Calculated properties

Nb₂TaTi₂B₆ in Cmmm / r²SCAN / Vzz(Ti) -1.09 ×10²¹ V/m² / asymmetry parameter of the electric field gradient at Ti 0.67 / abs(CQ) for Ti 6.50 MHz / highest zero-field quadrupole resonance frequency of the Ti nuclei 1.33 MHz / Vzz(Ta) 12.7 ×10²¹ V/m² / asymmetry parameter of the electric field gradient at Ta 0.82
NbTa₃S₈ in R3̄m / r²SCAN+rVV10 / Vzz(Ta) -16.1 ×10²¹ V/m² / asymmetry parameter of the electric field gradient at Ta 0.04 / abs(CQ) for Ta 1236 MHz / highest zero-field quadrupole resonance frequency of the Ta nuclei 265 MHz / Vzz(Nb) -6.52 ×10²¹ V/m² / asymmetry parameter of the electric field gradient at Nb 0.00
Sr2Co(SeO3)3 in P-1 / r²SCAN+U / Vzz(Co) 8.54 ×10²¹ V/m² / asymmetry parameter of the electric field gradient at Co 0.69 / abs(CQ) for Co 86.8 MHz / highest zero-field quadrupole resonance frequency of the Co nuclei 17.6 MHz
NiZr₆Sb₂ in P6̄2m / r²SCAN / Vzz(Ni) 6.68 ×10²¹ V/m² / asymmetry parameter of the electric field gradient at Ni 0.00 / abs(CQ) for Ni 26.2 MHz / highest zero-field quadrupole resonance frequency of the Ni nuclei 13.1 MHz / Vzz(Sb) 1.70 ×10²¹ V/m² / asymmetry parameter of the electric field gradient at Sb 0.00
Mg2IrZn3 in R-3m / r²SCAN / Vzz(Mg) 1.30 ×10²¹ V/m² / asymmetry parameter of the electric field gradient at Mg 0.00 / abs(CQ) for Mg 6.27 MHz / highest zero-field quadrupole resonance frequency of the Mg nuclei 1.88 MHz / Vzz(Zn) -10.8 ×10²¹ V/m² / asymmetry parameter of the electric field gradient at Zn 0.12
GaCo₆Y₁₂ in Im3̄ / r²SCAN / Vzz(Y) -4.14 ×10²¹ V/m² / asymmetry parameter of the electric field gradient at Y 0.79 / Vzz(Co) 4.97 ×10²¹ V/m² / asymmetry parameter of the electric field gradient at Co 0.99 / abs(CQ) for Co 50.5 MHz / highest zero-field quadrupole resonance frequency of the Co nuclei 9.69 MHz
AlZnZrSc in P4mm / r²SCAN / Vzz(Sc) -0.29 ×10²¹ V/m² / asymmetry parameter of the electric field gradient at Sc 0.00 / abs(CQ) for Sc 1.54 MHz / highest zero-field quadrupole resonance frequency of the Sc nuclei 0.331 MHz / Vzz(Zr) 1.67 ×10²¹ V/m² / asymmetry parameter of the electric field gradient at Zr 0.00
Li₄YbB₂O₆ in Pnnm / r²SCAN / Vzz(B) 2.65 ×10²¹ V/m² / asymmetry parameter of the electric field gradient at B 0.09 / abs(CQ) for B 2.61 MHz / highest zero-field quadrupole resonance frequency of the B nuclei 1.30 MHz